| Crystal | Space group | System | Functional | Remark | Result |
|---|---|---|---|---|---|
| rhombohedral AlBiLiO6Sc | R3 | [1-100] axis strained uniaxially by -1.5% | SOGGA | - | ⟨ε_∞⟩ 5.168; long-wavelength refractive index n_∞ averaged over polarisation directions 2.273 |
| orthorhombic potassium silver bismuth arsenide (K2Ag4BiAs) | Pmm2 | - | optPBE-vdW | - | average DOS within approximately ±0.2 eV of the Fermi level 0.080 states/eV per atom |
| tetragonal Pd2SbSiSr | I4mm | - | PBEsol | - | C33 134.7 GPa; C44 36.01 GPa; ν_VRH 0.332; longitudinal wave speed c_L in a polycrystal 4.319 km/s; v_t (polycrystal) 2.164 km/s; θ_D from the mean sound velocity 264.6 K |
| rhombohedral O12PY6 | R-3 | - | r²SCAN | - | wavenumber of the lowest-lying optical phonon at the Brillouin zone centre (negative if imaginary) 109.3 cm^-1 |
| orthorhombic SSeZr2 | Imma | - | PET-OMat-S (machine-learned potential) | - | ΔH_f -1.33 eV/atom |
| rhombohedral indium aluminum arsenide (In3AlAs4) | R3m | [11-20] axis strained uniaxially by +2.4% | PBEsol | without LO-TO splitting | highest-frequency Γ mode without LO–TO splitting 348 cm^-1 |
| orthorhombic Pd3Cu5 intermetallic | Cmmm | - | HSEsol | - | volume per atom 12.7 Å³/atom |
| HgSbP | Cm | - | rVV10 | doubtful | lattice parameter c 7.342 angstrom |